Q: What does DFT (PBEsol) give for a dilute Co solute in Ni7PdSi8 in P-1?
A: The heat of solution of Co on Pd's site is -1.41 eV, the heat of solution of Co on Pd's site at saturation is 0.21 eV and the change of volume by one atom of Co on Pd's site is -6.7 Å³.